crystal  symmetry  functional  largest persistent d-electron local moment in the paramagnet [μB]  maximum short-time (τ = 0) d-shell moment [μB]  effective mass enhancement
VReNbS6  Cm  PBEsol+DMFT  0.341  1.802  1.248